{"formula": "LiTaOsSi", "sg": "No. 216", "xc": "r2SCAN", "cohesive energy with SOC [eV atom⁻¹]": 5.90}